Calculated properties

CaSe2 in Cmcm
functional: HISS
remark: doubtful
calculated band gap E_g: 0.52 eV

Rb2PdF2IBr in Pm
functional: HLE16
remark: doubtful
ε_∞ (isotropic average): 2.890
directionally averaged long-wavelength refractive index: 1.700

MgCuGaSe3 in Cm
functional: DFT-r2SCAN
formation energy from the elements: -0.84 eV/atom

Rh2Ni2Mg3In in Fmmm, -1.5% biaxial strain in the (100) plane
functional: DFT-r2SCAN
remark: without LO-TO splitting
top zone-centre optical mode: 355 1/cm

CoPt2Ni in C2/m
functional: DFT-HSE06
total magnetic moment per atom: 0.84 μB/atom

In2Ga3AlP6 in P3m1
functional: DFT-r2SCAN
calculated direct gap E_g,dir: 1.194 eV

Cs2Hg3Zr2S8 in P-1
functional: DD-PBE0
calculated band gap E_g: 3.48 eV

CaZn2SeO6 in R-3, on the lattice of CaZn2TeO6
functional: DD-r²SCANH
calculated band gap E_g: 4.71 eV

Ba2LaNbO6 in R-3, -1.6% biaxial strain in the (0001) plane
functional: HISS+SOC
calculated band gap E_g: 5.46 eV

CsNaPH in P3m1, at 3 GPa
functional: DFT-r2SCAN
a: 4.957 angstrom
unit-cell parameter c: 4.489 angstrom
volumetric mass density: 3.265 g/cm³
⟨d_NN⟩: 2.177 angstrom
shortest bond length from H to its first coordination sphere: 1.435 angstrom
distance from hydrogen to the furthest atom in its first coordination sphere: 1.435 angstrom

ScInN2 in I41/amd, at 5 GPa
functional: PET-MAD-S 1.6 (machine-learned potential)
average volume per atom: 11.7 A^3/atom

MgZnGeS4 in I-4, +2.4% uniaxial strain along [110], other dimensions held
functional: DFT-r2SCAN
⟨d_NN⟩: 2.284 angstrom
shortest bond length from Zn to its first coordination sphere: 2.342 angstrom
distance from zinc to the furthest atom in its first coordination sphere: 2.344 angstrom

TiMoP2 in P-3m1
functional: MACE-MPA-0 (machine-learned potential)
average volume per atom: 14.5 A^3/atom

SrCaAl4O8 in Pm
functional: SevenNet-0 (machine-learned potential)
polycrystalline shear wave velocity: 4.358 km s⁻¹
Debye characteristic temperature from elastic data: 647.8 K

MgAgAl4 in C2/m, +2.4% biaxial strain in the (001) plane, other dimensions held
functional: DFT (LDA)
DOS near E_F (about ±0.2 eV): 0.382 states/eV per atom

MoPd2 in I4/mmm
functional: DFT (LDA)
DOS near E_F (about ±0.2 eV): 0.902 states/eV per atom
average Fermi velocity: 1.958 10⁵ m/s